First-principles data

DFT (r2SCAN) gives the (v_Si–B_C) defect complex in 4H-silicon carbide (space group P6_3mc) (Si_h–C_k site pair, total magnetization 0 μ_B (q = +3) and 1 μ_B (q = +2)) (remark: it has rearranged away from the named sites; the spin is unsure; may be a broken-symmetry spin state; one charge is never the lowest (negative U); such energies were too low in their lab check) a vertical emission energy for recombination of a conduction band electron with the defect in charge state +3 of 2.07 eV and a vertical photoionisation energy for hole release from charge state +3 of 0.53 eV.
DFT (r2SCAN) gives the v_Ti defect in rutile titanium dioxide (N↑ − N↓ equivalent to 2 μB at q = 0 and 1 μB at q = -1) (remark: one charge is never the lowest (negative U); depends on the cell's size; such energies were too low in their lab check) a vertical emission energy for recombination of a conduction band electron with the defect in charge state 0 of 0.17 eV.
DD-r2SCAN predicts that the (Pt_Si–Al_Si) defect complex in diamond cubic silicon (N↑ − N↓ equivalent to 0 μB at q = +1 and 1 μB at q = 0) (remark: such values missed their lab check) has a vertical emission energy for recombination of a conduction band electron with the defect in charge state +1 of 0.70 eV, a vertical photoionization energy for electron emission from charge state 0 of 0.95 eV, an Eem for hole capture at q = 0 (vertical, if radiative) of 0.20 eV and a vertical photoionisation energy for hole release from charge state +1 of 0.45 eV.
HISS gives the (v_Ga–Zr_Ga) defect complex in monoclinic gallium oxide (4-fold O-coordinated Ga site (mean distance 1.84 Å) and 4-fold O-coordinated Ga site (mean distance 1.84 Å), total magnetic moment 1 μB for q = +1 and 2 μB for q = 0, metastable configuration for q = +1) (remark: it has rearranged away from the named sites; one charge is never the lowest (negative U); may be a broken-symmetry spin state; its two charges lie on unlike sites; such values missed their lab check) a vertical emission energy for recombination of a conduction band electron with the defect in charge state +1 of 2.93 eV.
HISS predicts that the (v_C–Al_C) defect complex in cubic diamond (carbon) (N↑ − N↓ equivalent to 1 μB at q = 0 and 2 μB at q = -1) (remark: such values missed their lab check) has a vertical emission energy for recombination of a conduction band electron with the defect in charge state 0 of 4.17 eV, a vertical photoionization energy for electron emission from charge state -1 of 4.86 eV, an Eem for hole capture at q = -1 (vertical, if radiative) of 1.16 eV and a vertical photoionisation energy for hole release from charge state 0 of 1.85 eV.
hybrid DFT (HSE06) gives the Fe_Y defect in cubic yttrium oxide (space group Ia-3) (at the Y site with 6 O neighbors (average distance 2.28 Å), spin moment 5 μB in the 0 charge state and 4 μB in the -1 charge state) (remark: the host also self-traps holes; such energies were too low in their lab check) an Eem for hole capture at q = -1 (vertical, if radiative) of 2.06 eV and a vertical photoionisation energy for hole release from charge state 0 of 4.52 eV.
DD-r2SCAN gives the (H_i–W_Hf) defect complex in monoclinic hafnium oxide (space group P2_1/c) (net spin moment: 1 μB for charge +2, 2 μB for charge +1, metastable defect configuration for charge +1) (remark: the pair isn't bound at some charges; the host also self-traps holes; such values missed their lab check) an Eem for hole capture at q = +1 (vertical, if radiative) of 2.58 eV and a vertical photoionisation energy for hole release from charge state +2 of 4.63 eV.
hybrid DFT (HSE06) predicts that the N_i defect in ordered Hf0.5Zr0.5O2 (space group Pc) (net spin moment: 1 μB for charge +4, 0 μB for charge +3, metastable defect configuration for charge +3) (remark: one charge is never the lowest (negative U); an unsure charge correction; such energies were too low in their lab check) has a vertical emission energy for recombination of a conduction band electron with the defect in charge state +4 of 3.04 eV.